PET-MAD-S 1.6+D3(BJ) (machine-learned potential) gives monoclinic ScPO4 in P2_1/c, no. 14 a G_VRH of 137.8 GPa, an isotropic Young's modulus in the Voigt–Reuss–Hill (VRH) scheme of 341.5 GPa, a Poisson's ratio (Hill) of 0.239, a polycrystalline longitudinal sound velocity of 9.752 km s⁻¹, a vt (polycrystal) of 5.708 km s⁻¹ and an elastic Debye temperature θD of 900.6 K. PET-OMat-S (machine-learned potential) gives monoclinic HfSiGe2O8 in P2/m, no. 10 a G_VRH of 128.2 GPa, an isotropic Young's modulus in the Voigt–Reuss–Hill (VRH) scheme of 321.9 GPa, a Poisson's ratio (Hill) of 0.256, a polycrystalline longitudinal sound velocity of 7.678 km s⁻¹, a vt (polycrystal) of 4.400 km s⁻¹ and an elastic Debye temperature θD of 674.9 K.